DFT results

Formula	Space group	Case	Method	Remark	Result
4H-SiC	-	(N_i–P_Si) defect complex, most favourable atomic arrangement for each defect charge	DD-r²SCAN	the pair may not be bound; not checked against measurements	trace of the relaxation volume tensor for q = +2, EF at the VBM 8.1 Å³; defect relaxation volume in charge state +2 at EF = E_CBM 9.1 Å³; biaxial strain coefficient of the formation energy ((001) plane, tensile strain positive) in charge state +2, Fermi energy at the valence-band maximum -305 meV/%; dE_f/dε for uniaxial stress ∥ [100] (ε > 0 in tension, q = +2, EF = E_VBM, min. over orientations) -190 meV/%; strain coefficient of the formation energy (tension positive) for uniaxial loading along [100] with free lateral relaxation, most positive over orientations, charge +2, Fermi level at EV -26 meV/%
quartz (SiO2)	P3_221	(Zr_Si–Al_Si) defect complex, most favourable atomic arrangement for each defect charge	r²SCAN	the pair may not be bound; not checked against measurements	trace of the relaxation volume tensor for q = -1, EF at the VBM 29.7 Å³; defect relaxation volume in charge state -1 at EF = E_CBM 14.8 Å³; biaxial strain coefficient of the formation energy ((001) plane, tensile strain positive) in charge state -1, Fermi energy at the valence-band maximum -133 meV/%; dE_f/dε for uniaxial stress ∥ [100] (ε > 0 in tension, q = -1, EF = E_VBM, min. over orientations) -86 meV/%; strain coefficient of the formation energy (tension positive) for uniaxial loading along [100] with free lateral relaxation, most positive over orientations, charge -1, Fermi level at EV -8 meV/%